Computed values

1. tetragonal Ba$_2$SrCa (space group P4mm): HSE06 density of electronic states g(E) within roughly 0.2 eV on either side of the Fermi level 0.875 states/eV per atom, mean Fermi velocity ⟨v$_F$⟩ 2.619 10⁵ m/s
2. monoclinic Rh$_3$Ni$_2$CuAl$_6$ (space group C2/m): r2SCAN lattice parameter along the a axis 8.324 Å, length of lattice vector b 5.917 Å, lattice parameter c 6.616 Å, ρ 7.053 g/cm^3, mean nearest-neighbour distance 2.534 Å, lattice angle β of the conventional cell 109.7 deg
3. Mg4ZnSe5 (space group R3m), (11-20) surface, 6.2 Å film: HLE17 IP 7.10 eV
4. trigonal WMoCrC$_3$ (space group P3m1): r2SCAN density of electronic states g(E) within roughly 0.2 eV on either side of the Fermi level 0.212 states/eV per atom
5. Zn5SSe2Te2 (space group Cm), neutral Zn vacancy (next to 1 S and 3 Se), 30-atom cell, from the pure elements: r2SCAN formation energy 3.27 eV
6. hexagonal niobium(IV) selenide (space group P6$_3$/mmc), substitutional Ge on the Se site (site 2 of 2), substituted fraction x = 1/32: HSE06+D3(BJ) (remark: doubtful: it includes the strain energy of another functional's geometry) substitution energy 2.42 eV
7. trigonal Mg$_2$CdHf$_3$N$_6$ (space group P31m): LDA (remark: doubtful: it includes the strain energy of another functional's geometry) MgHfN$_2$–CdHfN$_2$ mixing energy (P3m1 endmembers as reference) -5.233 meV atom⁻¹
8. trigonal PdFeTe$_2$ (space group P-3m1), (10-10) facet, t$_{film}$ = 10.3 Å: LDA surface energy 0.77 J/m2
9. cubic VIrCoAl (space group F-43m): r2SCAN magnetic moment 0.50 μB per atom
10. monoclinic HfTaSe$_2$Te$_2$ (space group Cm), sheet, 1L nanosheet: GAM (remark: doubtful: it includes the strain energy of another functional's geometry) enthalpy of formation -0.29 eV/atom
11. rhombohedral Ta$_3$Ru$_4$Al (space group R-3m), substitutional Nb on the Ta site (8-fold site), substituted fraction x = 1/12: r2SCAN substitution energy 0.21 eV
12. trigonal MgZn$_2$S$_3$ (space group P31m), substitutional P on the S site (next to 4 Zn), substituted fraction x = 1/18: MACE-MPA-0 (machine-learned potential) substitution energy 1.63 eV
13. KTiS2 (space group R3m), neutral S vacancy (site 2 of 2), 28-atom cell: PBEsol density of electronic states g(E) within roughly 0.4 eV on either side of the Fermi level 0.624 states/eV per atom
14. tetragonal Fe$_4$NiAl$_5$ (space group P4/mmm), (110) facet, t$_{film}$ = 8.1 Å: MACE-MPA-0 (machine-learned potential) surface energy 1.76 J/m2
15. monoclinic CsAuSe$_2$S (space group C2/c), (001) facet, t$_{film}$ = 10.6 Å: r2SCAN+D3(BJ)+SOC IP 5.07 eV
16. orthorhombic Pt$_3$Pd$_{13}$ (space group Amm2): MS-B86bl density of electronic states g(E) within roughly 0.4 eV on either side of the Fermi level 1.633 states/eV per atom
17. Sn5HgSe6 (space group C2/m), neutral Sn vacancy (site 1 of 3), 36-atom cell, from the pure elements: GAM (remark: doubtful: it includes the strain energy of another functional's geometry) formation energy 0.01 eV
18. Ni2SnSb (space group P-6m2), (11-20) surface, 5.9 Å film: vdW-DF (remark: doubtful: it includes the strain energy of another functional's geometry) surface energy 1.10 J/m2
19. tetragonal CsCu$_4$S$_3$ (space group P4/mmm), substitutional Co on the Cu site, substituted fraction x = 1/16: PBEsol density of electronic states g(E) within roughly 0.4 eV on either side of the Fermi level 0.508 states/eV per atom, spin polarisation of the electronic states near the Fermi level -5.65 %, cell spin magnetic moment 2.703 μB, maximum spin magnetic moment on a single atom 1.736 μB
20. tetragonal Ir$_3$InAl$_2$ (space group P4/mmm), (110) facet, t$_{film}$ = 10.5 Å: WC density of electronic states g(E) within roughly 0.2 eV on either side of the Fermi level 0.458 states/eV per atom
21. MgCuSb (space group Cmc21), Sn substituting for Sb, 1 in 8: HSE06 substitution energy 0.51 eV
22. TeO3 (space group R-3c), Ir substituting for Te, 1 in 8: LDA substitution energy 2.27 eV
23. trigonal Cr$_2$PdTe$_6$ (space group P-31m), sheet, 2-layer slab: r2SCAN+rVV10 WF 5.25 eV
24. monoclinic Zn$_5$S$_2$SeTe$_2$ (space group Cm), neutral interstitial Se, supercell of 30 atoms: SCAN0 calculated max. energy gap near E$_F$ 2.991 eV, calculated E$_{gap}$ (HOMO-LUMO) 2.991 eV
25. tetragonal ScZrS (space group P4/nmm): HSE06 (remark: doubtful: it includes the strain energy of another functional's geometry) enthalpy of formation -1.31 eV/atom
26. rhombohedral zinc telluride (space group R-3m), sheet, 3-layer slab: r2SCAN+D3(BJ) cleaving energy 0.31 J/m2
27. monoclinic AsSe$_2$ (space group C2/m), substitutional Bi on the Se site (next to 1 Se), substituted fraction x = 1/24: vdW-DF-cx (remark: doubtful: it includes the strain energy of another functional's geometry) substitution energy 0.55 eV
28. TiIrP (space group P31m), C substituting for P (9-fold site), 1 in 9: PET-OMAD-S (machine-learned potential) substitution energy 3.08 eV
29. PdAuSnSb, (11-20) film, around 8 angstroms thick, outermost tin swapped out for silicon: optPBE-vdW WF 4.76 eV
30. YHfP$_2$, (11-20) film, film thickness ~8 Å, plane indexed on the ordered lattice, Lu replacing the outermost Y atoms: PBEsol mean nearest-neighbour distance 2.568 Å, vertical distance between the top and bottom atoms 5.920 Å, nearest-neighbour distance from a substitution site to the rest of the slab 2.626 Å
31. monoclinic La$_4$As$_2$SbBi (space group P2/m), neutral H interstitial, 32-atom cell, μ$_i$ = μ$_i$(pure element): r2SCAN+SOC (remark: doubtful: it includes the strain energy of another functional's geometry) formation energy 0.44 eV
32. Sc2Cu2Bi (space group P4/mbm): HSE06 (remark: doubtful: it includes the strain energy of another functional's geometry) enthalpy of formation -0.42 eV/atom